DFT results

1. Na₃Ni₂OsO₆ (space group C2/m, No. 12): r²SCAN+U electron effective mass 1.40 m_0
2. Sc₅ZnAl₄ (space group P4/mmm, No. 123): r2SCAN bulk modulus B_0 82 GPa
3. ScPt₇Si₂ (space group I4/mmm, No. 139): r2SCAN elastic stiffness constant C11 319 GPa, elastic stiffness constant C12 200 GPa, elastic stiffness constant C13 158 GPa, elastic stiffness constant C33 337 GPa, elastic stiffness constant C44 67.3 GPa, elastic stiffness constant C66 140 GPa
4. CeNi2Al5 (space group Immm): r2SCAN magnetization M 0.00 μB per atom
5. Sc₃Ni₂Al₇ (space group R3̄m, No. 166): r2SCAN average volume per atom 16.4 Å^3/atom
6. C₁₄H₁₉N₇ (space group P1̄, No. 2): HSE06 calculated minimum direct band gap 5.54 eV, calculated band gap including spin-orbit coupling 5.47 eV
7. CaLaAg₂ (space group Fm3̄m, No. 225): r2SCAN ε″ (interband, 0.5 eV) 58, ε″ (interband, 0.75 eV) 44, ε″ (interband, 1 eV) 19, ε″ (interband, 1.25 eV) 11, ε″ (interband, 1.5 eV) 8.1, ε″ (interband, 2 eV) 7.7
8. MoPt2-type VPt₂: r2SCAN bulk modulus B_0 240 GPa
9. C10H20MnO12 (space group P-1): r²SCAN+U+rVV10 electron effective mass along a direction 11° from [11̄0] 1.1 m_0, electron effective mass along a direction 20° from [110] 3.0 m_0
10. Na₂Tl₃GaBr₆ (space group C2/m, No. 12): r²SCAN+rVV10 principal EFG component V_zz at the Na site 0.159 ×10²¹ V/m², electric field gradient asymmetry η at the sodium nucleus 0.87, abs(C_Q) for Na 0.400 MHz, highest Na NQR frequency 0.224 MHz, principal EFG component V_zz at the Ga site 1.04 ×10²¹ V/m², electric field gradient asymmetry η at the gallium nucleus 0.08
11. LaPaSe4 (space group P4/mmm): r²SCAN+rVV10 ab-plane effective electron mass 2.8 m_0, electron effective mass along c 3.2 m_0
12. KNaIrBr6 (space group P312): r²SCAN+rVV10 magnetization M 0.11 μB per atom
13. Mg2NiIn8 (space group P4/mmm): r2SCAN ε″ (interband, 0.5 eV) 171, ε″ (interband, 0.75 eV) 101, ε″ (interband, 1 eV) 56, ε″ (interband, 1.25 eV) 45, ε″ (interband, 1.5 eV) 40, ε″ (interband, 2 eV) 22
14. MgAu₆In (space group Amm2, No. 38): r2SCAN colour parameter L* 86, CIELAB red-green coordinate a* 8, CIELAB yellow-blue coordinate b* 10, chroma C* 12
15. Cd₂PdCl₈ (space group C2/m, No. 12): r²SCAN+rVV10 E_f -0.97 eV atom⁻¹
16. La₂AgAlSe₅ (space group Cmc2₁, No. 36): r²SCAN+rVV10 shifted to the HSE06 gap n (E ∥ a, λ = 589 nm) 3.14, refractive index n along [010] at λ = 589 nm 3.12, refractive index n_c at 589 nm 3.21
17. Ta2MnRu (space group P4/mmm): r2SCAN Ta–Mn nearest-neighbor distance 2.69 angstrom, Ta–Ru nearest-neighbor distance 2.69 angstrom
18. NbTcO₄ (space group I4₁md, No. 109): r2SCAN ΔE_hull 8 meV atom⁻¹, cohesive energy (E_coh) 6.31 eV atom⁻¹, density 6.24 g/cm^3
19. Bi₂PtIrO₈ (space group P2/m, No. 10): r2SCAN E_f -0.87 eV atom⁻¹
20. Rb₂Au₂P₂S₆ (space group C2/m, No. 12): r²SCAN+rVV10 effective electron mass in the b direction 0.20 m_0, m_e* (2° from [001]) 0.30 m_0, electron effective mass m* along a direction tilted 2° from the reciprocal axis a* 3.3 m_0
21. ZrFe₂P₂ (space group I4/mmm, No. 139): r2SCAN average volume per atom 12.6 Å^3/atom
22. AgBiS2 (space group I41/amd): r2SCAN electron effective mass 0.16 m_0
23. In₃O₃N (space group Ima2, No. 46): r2SCAN calculated E_g 0.00 eV
24. Sc₆AlAs₂ (space group P6̄2m, No. 189): r2SCAN shear modulus of elasticity 48.5 GPa, modulus of elasticity 121 GPa, Poisson's ratio σ 0.25, density 3.92 g/cm^3, bulk modulus (K) 79.4 GPa, A^U 0.07